Compound, Symmetry, Functional, G_VRH [GPa], Hill-averaged Young's modulus [GPa], Stiffness matrix element C11 [GPa], Stiffness matrix element C12 [GPa], Stiffness matrix element C13 [GPa], Stiffness matrix element C33 [GPa]
ordered HgBe2S1.5Se1.5, "P3m1, No. 156", MACE-MPA-0+D3(BJ) (machine-learned potential), 33.95, 89.08, 115.7, 53.05, 51.48, 178.7